First-principles data

Within PBE+D3(BJ), neutral Ga_P in zinc-blende GaP (phosphorus-rich, 32 atoms/cell) is found to have a formation energy of 3.53 eV.